How well do first-principles methods describe Pd9Si2 (Pnma)?

Density: calculated: DFT-PBEsol 10.74 g/cm³; DFT (r2SCAN) 10.52 g/cm³ | lab: 10.65 g/cm³ (orthorhombic, calculated from X-ray cell)